Computed values

Formula  Space group  measured  Method  Remark  Electron effective mass [m0]
HfZrSnS6  Cm  -  r²SCAN+D3(BJ)  -  0.60
ordered In1.5Al0.5O3  P-6m2  -  rSCAN  -  0.24
Ba2TiPbO6  Fm-3m  -  PBEsol  -  0.38
KLi2SbSe3S  Cm  -  r2SCAN  -  0.60
Rb2CaThO4  P2/m  -  PBEsol  -  0.62
NaAlSnTe3Se  P1  -  LDA  -  0.38
KNaH4N2  Pm  -  r2SCAN  -  0.45
ScNaTe2  P-3m1  -  vdW-DF2  -  0.95
Rb4H4TeSSe2  Cm  -  PBEsol  -  0.34
SrAgAsO4  Cmcm  -  r²SCAN+D3(BJ)-ATM  -  0.37
CdZn3W4O16  P2  -  r²SCAN+D3(BJ)-ATM  -  1.58
LiYRhSb  F-43m  -  mBEEF  -  0.37
CaCd2ZnO4  Imma  -  HSE06  -  0.23
SnPt3S8  C2/m  -  OFR2  -  0.43
Mg7S2Se3Te2  R3m  -  HSE06  -  0.23
Ba2SiGeO6  Fm-3m  -  r2SCAN  -  0.16
CsLiSO4  F-43m  -  vdW-DF2  -  0.58
LuScAl2O6  R3  -  r2SCAN  doubtful  3.98
Be2SbN3  Cmc2_1  -  PBEsol  -  0.28
NaRbTa2S4  P-3m1  -  r2SCAN  -  0.87
In2Al4Se5S  Cm  -  rVV10  -  0.27
CuAu-ordered CuGaS2  P-4m2  CuGaS2 (I-42d): electron mass = 0.13 m_e (phase-shift-difference)  WC  -  0.11
In2Sb2Te3Se3  Pm  -  HSE06+D3(BJ)  -  0.17
HfSn2S6  R-3  -  r2SCAN  -  0.50
LuIrF6  R-3  -  BLYP  doubtful  1.77
RbSiH2  C2  -  BEEF-vdW  -  0.49
BaTiP2O8  P-3m1  -  PBEsol  -  1.11
B4PAsSb2  I-42m  -  r²SCAN+D3(BJ)  -  0.31
SnCd4SeTe4  R3m  -  PBEsol  -  0.28
ScAuS2  R3m  -  mBJ  -  0.56
CaLaNS  R3m  -  mBJ  -  0.77
MgZnHgO3  P2/m  -  GAM  -  0.26